First-principles data

Within HSE06, neutral helium in an interstitial position in Fr2Se3 in Cc (supercell of 30 atoms, under selenium-rich conditions) (remark: doubtful: it includes the strain energy of another functional's geometry) is found to have a formation energy of 0.26 eV.
Neutral nitrogen on the lithium site (next to 4 Li, 4 N and 2 V) in α-VLi7N4 (48-atom supercell, elemental reference states) was studied in PET-OMat-S (machine-learned potential), where its formation energy equals 3.06 eV.
A neutral germanium-site vacancy (site 1 of 7) in Ge7S2Te5 in Cm (56-atom supercell, elemental reference states) was studied in PBEsol, where its formation energy equals 0.48 eV.
A neutral N interstitial in MnRhAsO in P4/nmm (32-atom cell, from the pure elements) was studied in BEEF-vdW (remark: doubtful: it includes the strain energy of another functional's geometry), where its formation energy equals 2.27 eV.
A neutral rubidium-site vacancy in VRb2F4 in I4/mmm (28-atom supercell, elemental reference states) was studied in r2SCAN, where its formation energy equals 1.83 eV.
A neutral native oxygen interstitial in Zr3GeO8 in I-42m (24-atom supercell, elemental reference states) was studied in HSE06 (remark: doubtful: it includes the strain energy of another functional's geometry), where its formation energy equals 2.35 eV.
A neutral oxygen-site vacancy (site 3 of 3) in Zr3HfO8 in C222 (36-atom supercell, elemental reference states) was studied in r2SCAN, where its formation energy equals 6.75 eV.
A neutral silver-site vacancy (3-fold site) in Pb2Ag5O6 in P-31m (26-atom supercell, elemental reference states) was studied in r2SCAN, where its formation energy equals 0.52 eV.
Within PBEsol, neutral nitrogen in an interstitial position in Nb3Ta2TiC3 in R3 (36-atom supercell, elemental reference states) is found to have a formation energy of -2.92 eV.
Within BEEF-vdW, a neutral Al vacancy (site 4 of 5) in Sr2GaAl7 in P-4m2 (40-atom cell, from the pure elements) (remark: doubtful) is found to have a formation energy of 1.01 eV.
Within AM05, neutral silicon on the selenium site (site 2 of 2) in Y4SiSe3 in I4/mmm (32-atom supercell, elemental reference states) (remark: doubtful: it includes the strain energy of another functional's geometry) is found to have a formation energy of 1.85 eV.
Neutral scandium on the tellurium site (site 1 of 3) in Sc5SiTe5 in P-1 (33-atom supercell, elemental reference states) was studied in HSE06 (remark: doubtful: it includes the strain energy of another functional's geometry), where its formation energy equals 2.95 eV.
A neutral silver-site vacancy (site 3 of 3) in Bi2Ag9Y in P-1 (36-atom supercell, elemental reference states) was studied in r2SCAN, where its formation energy equals 0.51 eV.
A neutral Au vacancy (site 2 of 3) in Y4Au3Zn in Pmm2 (32-atom cell, from the pure elements) was studied in r2SCAN+SOC (remark: doubtful: it includes the strain energy of another functional's geometry), where its formation energy equals 2.41 eV.
A neutral Ga vacancy (site 2 of 4) in Ga4Al4N7P in Cm (32-atom cell, from the pure elements) was studied in PET-OMat-S (machine-learned potential), where its formation energy equals 5.43 eV.
Within r2SCAN, a neutral H interstitial in Sc3SiSe2 in C2/c (36-atom cell, from the pure elements) is found to have a formation energy of 0.43 eV.
A neutral Cu-on-Al antisite in Zr3PdCu2Al3 in P31m (27-atom cell, from the pure elements) was studied in r2SCAN, where its formation energy equals 1.34 eV.
Within PBEsol, a neutral Zn vacancy (site 2 of 3) in SrMg2Zn9 in C2/m (36-atom cell, from the pure elements) is found to have a formation energy of 0.44 eV.
Within HSE06, a neutral native silicon interstitial in GeSi13 in R3 (supercell of 28 atoms, under silicon-rich conditions) (remark: doubtful: it includes the strain energy of another functional's geometry) is found to have a formation energy of 4.27 eV.
A neutral Ge vacancy (site 5 of 8) in SnGe8Si3 in Pm (24-atom cell, from the pure elements) was studied in PBEsol (remark: doubtful: a label or description may not fit the structure that was computed), where its formation energy equals 1.34 eV.
Neutral phosphorus on the aluminum site (site 2 of 2) in Al2GaIn3P6 in Cm (36-atom supercell, elemental reference states) was studied in r2SCAN+D3(BJ)-ATM, where its formation energy equals 3.37 eV.
Within HSE06, neutral hydrogen in an interstitial position in Zn2Hg2Se3Te in P-4m2 (32-atom supercell, elemental reference states) (remark: doubtful: it includes the strain energy of another functional's geometry) is found to have a formation energy of 1.79 eV.
A neutral titanium-site vacancy (site 2 of 2) in Ti3Zr2C5 in R-3m (40-atom supercell, elemental reference states) was studied in SOGGA (remark: doubtful: it includes the strain energy of another functional's geometry), where its formation energy equals 9.66 eV.
Within TM, a neutral indium-site vacancy (site 2 of 5) in GaIn5P3As3 in Pm (24-atom supercell, elemental reference states) (remark: doubtful: it includes the strain energy of another functional's geometry) is found to have a formation energy of 3.19 eV.
Within HSE06, neutral selenium on the lead site (site 2 of 7) in Pb7Se4Te3 in Cm (42-atom supercell, elemental reference states) is found to have a formation energy of 2.50 eV.
Within HSE06, a neutral tantalum-site vacancy (site 2 of 3) in W6Ta5Ti in C2/m (24-atom supercell, elemental reference states) (remark: doubtful: it includes the strain energy of another functional's geometry) is found to have a formation energy of 5.41 eV.
A neutral selenium-site vacancy (site 3 of 3) in Zn4SSe3 in P3m1 (32-atom supercell, elemental reference states) was studied in r2SCAN+D3(BJ), where its formation energy equals 4.01 eV.
Neutral thallium on the yttrium site in TlHgYMg in F-43m (32-atom supercell, elemental reference states) was studied in r2SCAN (remark: doubtful), where its formation energy equals 2.08 eV.
Within r2SCAN, a neutral nitrogen-site vacancy (site 8 of 8) in Ga2Sc5YN8 in Cm (48-atom supercell, elemental reference states) is found to have a formation energy of 4.27 eV.
A neutral Pt-on-Cu antisite (site 1 of 3) in Pt6Cu5As in Immm (36-atom cell, from the pure elements) was studied in PET-MAD-S 1.6 (machine-learned potential), where its formation energy equals 0.30 eV.
A neutral silicon-site vacancy (site 2 of 3) in LaSrSi3 in Cmcm (30-atom supercell, elemental reference states) was studied in BLYP (remark: doubtful: it includes the strain energy of another functional's geometry), where its formation energy equals -0.77 eV.
Within LDA, a neutral sulfur-site vacancy in Pb2SSe in P4/mmm (32-atom supercell, elemental reference states) is found to have a formation energy of 2.32 eV.